r2SCAN ΔSCF on r2SCAN+rVV10 geometries run on Si(100)-(2×1):F with F–Si–Si–F dimers, surface Si atom (bonded to F and 2 Si, and to O of the adsorbate; 1.4 Å below the adsorbate-free surface's top heavy atom; one of 3 alike) beside reacted RuO4 (split into O2Ru (on Si) and 2 × O (on Si)), 0.85 nm⁻² coverage (remark: its lab check passed, but had no case like this; other products may be lower) finished: binding energy Eb of the silicon 2p3/2 level with respect to the vacuum level of the surface without adsorbates (calibrated to one measured line) = 107.46 eV, Si 2p3/2 binding energy shift relative to the substrate peak = 1.92 eV, ΔBE_initial(Si 2p3/2) vs. substrate peak = 1.06 eV, Si 2p3/2 final-state shift vs. the substrate line = 0.86 eV